Simulation summary

r2SCAN meta-GGA gives Mg2Pt5In intermetallic in Pbam a shortest Mg–Pt bond length of 2.70 Å and a shortest Pt–In bond length of 2.74 Å. r2SCAN meta-GGA predicts that Cu2Au6Al intermetallic in P4_2/mnm has a shortest Au–Al bond length of 2.61 Å and a shortest Cu–Au bond length of 2.70 Å. r2SCAN meta-GGA gives Sc5PdAl4 intermetallic in P4/mmm a shortest Sc–Pd bond length of 2.86 Å and a shortest Sc–Al bond length of 2.92 Å. r2SCAN+rVV10 predicts that Ba8Pd3Pt intermetallic in R-3m has a shortest Ba–Pt bond length of 3.12 Å and a shortest Ba–Pd bond length of 3.14 Å. r2SCAN meta-GGA gives BiC2Hf4Se in P-6m2 a shortest Hf–C bond length of 2.30 Å, a shortest Hf–Se bond length of 2.77 Å and a shortest Hf–Bi bond length of 3.09 Å. r2SCAN+rVV10 predicts that Ca3Pa2MgAs6 (calcium protactinium magnesium arsenide) in C2/m has a shortest Pa–As bond length of 2.83 Å, a shortest Mg–As bond length of 2.89 Å and a shortest Ca–As bond length of 2.96 Å. r2SCAN meta-GGA gives Ba4RhO6 (barium rhodium oxide) in R-3c a shortest Rh–O bond length of 2.07 Å and a shortest Ba–O bond length of 2.61 Å. r2SCAN meta-GGA gives Ti3Co2Sn3 intermetallic in P-62m a shortest Co–Sn bond length of 2.66 Å and a shortest Ti–Co bond length of 2.68 Å. r2SCAN+U gives Fe7O20P4 in P-1 a shortest P–O bond length of 1.50 Å and a shortest Fe–O bond length of 1.87 Å. r2SCAN meta-GGA predicts that NiPt6Cu5 intermetallic in P2/m has a shortest Ni–Pt bond length of 2.61 Å and a shortest Pt–Cu bond length of 2.61 Å. r2SCAN meta-GGA gives Ni3Pd7 intermetallic in C2/m a shortest Ni–Pd bond length of 2.58 Å. r2SCAN meta-GGA predicts that Ba2MgO6Sb in Fm-3m has a shortest Sb–O bond length of 1.99 Å, a shortest Mg–O bond length of 2.11 Å and a shortest Ba–O bond length of 2.90 Å. r2SCAN+U gives CsNpF6 (cesium neptunium fluoride) in R-3 a shortest Np–F bond length of 2.07 Å and a shortest Cs–F bond length of 3.10 Å. r2SCAN+U gives NaBiNiO4 in Imma a shortest Bi–O bond length of 2.06 Å, a shortest Ni–O bond length of 2.11 Å and a shortest Na–O bond length of 2.19 Å. r2SCAN meta-GGA predicts that VNi2Rh5 intermetallic in Fmm2 has a shortest V–Rh bond length of 2.56 Å, a Rh–Rh nearest-neighbor distance of 2.59 Å and a shortest V–Ni bond length of 2.59 Å. r2SCAN meta-GGA predicts that Hf4CoCuAs2 (hafnium cobalt copper arsenide) in Pm has a shortest Cu–As bond length of 2.42 Å, a shortest Co–As bond length of 2.43 Å, a shortest Hf–Co bond length of 2.60 Å and a shortest Hf–Cu bond length of 2.72 Å.